Task: estimate the ωB97M-V/SMD//B3LYP-D4 result for the Si-Si bond oxidation of SiH₃-SiH₃ (silicon cluster model) by H₂O₂ in aqueous solution (6 additional explicit water molecules, 1 M etchant, stepwise oxidation) (remark: this method missed its lab check).
Answer: Gibbs energy of the reactant complex relative to the separated reactants (25 °C) 28.0 kJ/mol, Gibbs energy of the first transition state relative to the separated reactants (Si-O forms and 2 H transfers, 25 °C) 102.3 kJ/mol, Gibbs energy of the intermediate relative to the separated reactants (adduct, 25 °C) 91.2 kJ/mol, Gibbs energy of the second transition state relative to the separated reactants (Si-O forms, Si-Si breaks, O-O breaks and 2 H transfers, 25 °C) 129.3 kJ/mol and Gibbs energy of the product complex relative to the separated reactants (25 °C) -474.1 kJ/mol